First-principles data

r²SCAN gives tetragonal Ba₂Ga₄MgZn₃ (space group P-4m2) an average Bader charge of Ba of 1.20 e, an average Bader charge of Mg of 1.41 e, an average Bader charge of Zn of -0.32 e and an average Bader charge of Ga of -0.71 e.
r²SCAN gives MgGaAlS4 (space group Imma) a bulk modulus divided by modulus of rigidity of 1.87, a longitudinal speed of sound of 6.90 km/s, a sound velocity v_T (shear mode) of 3.86 km/s, an average elastic wave velocity v_m of 4.29 km/s, a Debye characteristic temperature of 481 K and an amorphous limit of the lattice thermal conductivity of 1.2 W/(m K).
r2SCAN+rVV10 predicts that monoclinic In₂Se₅ (space group C2/m) has a hole density-of-states effective mass of 1.7 m_e, a valence-band effective DOS at 300 K of 5.8e+19 cm⁻³ and an energy separation between the two highest valence bands of 0.44 eV.
r²SCAN predicts that monoclinic Ru₃Sc₂Si₄ (space group C2/c) has an interband ε_2 averaged over 800–2500 nm of 17.
r²SCAN predicts that cubic B₆Fe₂₂Sc (space group Fm-3m) has an average Bader volume of Sc of 9.2 Å3, an average Bader volume of Fe of 11.1 Å3 and an average Bader volume of B of 9.1 Å3.
r2SCAN+rVV10 predicts that Cs₂I₆Sn double perovskite has a formation energy from the elements of -1.08 eV per atom.
r²SCAN gives trigonal Ga₂LaPdPt₂ (space group P-3m1) an average Bader volume of La of 21.2 Å3, an average Bader volume of Pd of 16.6 Å3, an average Bader volume of Pt of 24.1 Å3 and an average Bader volume of Ga of 13.3 Å3.
r2SCAN shifted to the HSE06 gap predicts that orthorhombic N₆OP₄ (space group Pnnm) has a direct absorption edge (α = 1 μm⁻¹) of 6.34 eV, a calculated E_onset − E_g of 0.32 eV, a direct absorption edge (α = 10 μm⁻¹) of 6.42 eV, an optical absorption coefficient for vertical transitions at a wavelength of 589 nm of 0.00 per μm and an ideal solar cell efficiency η (thickness L = 0.5 μm, direct absorption) of 0.0 %.
r²SCAN gives the 119Sn Mössbauer spectrum of hexagonal Li₃Sn₄Zn₂ (space group P6₃/mmc) a ⟨δ⟩ relative to CaSnO₃ or SnO₂ of 1.99 mm/s.
r²SCAN predicts that orthorhombic Al₄Ga₂La (space group Cmmm) has a ρλ along the worst axis of 12.8 ×10⁻¹⁶ Ω m².
r²SCAN gives Li3La2CeS6 (space group C2/m) a mean atomic volume of 23.1 Å³ per atom.
r²SCAN gives trigonal AuPd₂Sr₆ (space group P-31m) a second-order elastic constant C11 of 38.2 GPa, a second-order elastic constant C12 of 18.9 GPa, a second-order elastic constant C13 of 18.2 GPa, a second-order elastic constant C33 of 40.2 GPa, a second-order elastic constant C44 of 12.0 GPa and a second-order elastic constant C15 of 0.8 GPa.
r2SCAN shifted to the HSE06 gap + spin-orbit coupling predicts that monoclinic AlBi₂BrCl₄Te₂ (space group C2/c) has a refractive index for 589 nm light polarised at an angle of 27° to the a-axis of 2.83, a refractive index (589 nm, 18° from c) of 3.20 and an index of refraction along b at a wavelength of 589 nm of 3.59.
r2SCAN+rVV10 gives rhombohedral As₃CTe₄Y₈ (space group R-3m) an interband imaginary permittivity ε″ at 3 eV of 6.8 and an interband imaginary permittivity ε″ at 5 eV of 11.
r2SCAN+U gives trigonal Ba₃Cr₂O₉Pu (space group P-3m1) a mean atomic volume of 13.5 Å³ per atom.
r²SCAN predicts that Ba2Pt5Au5 (space group Pmmm) (remark: metallic, and in good metals electrons carry most of the heat) has a bulk modulus divided by modulus of rigidity of 2.56, a longitudinal speed of sound of 3.63 km/s, a sound velocity v_T (shear mode) of 1.84 km/s, an average elastic wave velocity v_m of 2.06 km/s, a Debye characteristic temperature of 224 K and an amorphous limit of the lattice thermal conductivity of 0.54 W/(m K).
r²SCAN predicts that tetragonal In₂Pd₄Sr (space group I4/mcm) has a Sr 4d contribution to N(E_F) in states per eV per Sr atom of 0.28, a Pd 4d contribution to N(E_F) in states per eV per Pd atom of 0.23, an In 5s contribution to N(E_F) in states per eV per In atom of 0.086 and an In 5p contribution to N(E_F) in states per eV per In atom of 0.58.
r²SCAN gives orthorhombic Au₅Ni (space group Amm2) a Fermi-level density of states g(E_F) in the presence of SOC of 0.47 per eV per atom.
r²SCAN gives monoclinic AgAl₅Zn₆ (space group C2/m) a calculated band-gap energy of 0.00 eV.
r²SCAN predicts that tetragonal Ca₂Ir₃PdSn₄ (space group P-4m2) has an interband imaginary permittivity ε″ at 0.5 eV of 84, an interband imaginary permittivity ε″ at 0.75 eV of 61, an interband imaginary permittivity ε″ at 1 eV of 39, an interband imaginary permittivity ε″ at 1.25 eV of 34, an interband imaginary permittivity ε″ at 1.5 eV of 22 and an interband imaginary permittivity ε″ at 2 eV of 10.
HSE gives monoclinic As₄Ba₃Mg₂ (space group C2/m) a calculated minimum direct energy gap of 0.24 eV, a calculated band gap including spin-orbit coupling of 0.13 eV and a calculated minimum direct band gap with spin-orbit coupling of 0.23 eV.
r²SCAN gives tetragonal GaV (space group P4/mmm) an interband imaginary permittivity ε″ at 3 eV of 17 and an interband imaginary permittivity ε″ at 5 eV of 8.9.
r²SCAN predicts that monoclinic BaO₈RuV₂ (space group C2/m) has a principal component of the electric field gradient at the barium site of -14.8 ×10²¹ V/m², an EFG asymmetry parameter η at the Ba site of 0.21, a Ba quadrupolar coupling constant C_Q (absolute value) of 84.5 MHz, a frequency of the uppermost Ba NQR line of 42.6 MHz, a principal component of the electric field gradient at the ruthenium site of 16.3 ×10²¹ V/m² and an EFG asymmetry parameter η at the Ru site of 0.19.
r²SCAN predicts that monoclinic Hf₂NiSi (space group P2₁/m) has an energy width ΔE of the hyperbolic window of 0.00 eV and an interband ε_2 averaged over 800–2500 nm of 38.